NiPtV (space group Pmmm); r2SCAN; volume: 12.8 Å³ per atom
BaCoP (space group P4/nmm); r²SCAN+rVV10; largest spin moment within a sphere: 0.63 μB
Co4CuTi3 (space group R-3m); r2SCAN; resistivity times mean free path along worst axis: 18.5 ×10⁻¹⁶ Ω m²
IrMgSrZn2 (space group P4/mmm); r2SCAN; mean Bader charge (Sr): 1.40 e; mean Bader charge (Mg): 1.31 e; mean Bader charge (Ir): -2.52 e; mean Bader charge (Zn): -0.10 e
CeCuOTe (space group P21/m); r2SCAN; electrons per atom (filled shells, Ce 5d): 1.3; band centre from the valence band top (filled shells, Ce 5d): -4.89 eV; electrons per atom (filled shells, Ce 4f): 1.2; band centre from the valence band top (filled shells, Ce 4f): -0.56 eV; electrons per atom (filled shells, Cu 3d): 9.8; band centre from the valence band top (filled shells, Cu 3d): -3.05 eV
InMg3Zn (space group C2/m); r2SCAN; states at the Fermi level per eV per atom of its element (Zn 3d): 0.005; states at the Fermi level per eV per atom of its element (In 5s): 0.093; states at the Fermi level per eV per atom of its element (In 5p): 0.43
BiSn4Te7 (space group P-3m1); r²SCAN+rVV10; unscreened plasma energy of free electrons: 2.41 eV; least unscreened plasma energy over polarisations: 1.89 eV; lowest plasmon: 15.59 eV; sunlight absorbed by an opaque piece: 46 %; daylight through a 10 nm film: 15 %; width of hyperbolic range: 0.00 eV
InK3S6Y2 (space group C2/m); r²SCAN+rVV10; electron mass (along a): 0.50 m_e; electron mass (along b): 0.50 m_e; electron mass (normal to the ab plane): 27 m_e